How well do first-principles methods describe B2 MnAu (Pm-3m)?

Lattice constant a
- calculated, PBE: 3.198 Å
- expt.: 3.255 Å (β, CsCl type)